We ran vdW-DF2 on AgCuCdGeS₄ (I4̄, tetragonal) and found that its volume is 24.5 A^3/atom.
We ran r2SCAN on MoFe₂Ni (P4/mmm, tetragonal) (under 2.5 GPa pressure) (remark: doubtful) and found that its volume is 11.8 A^3/atom.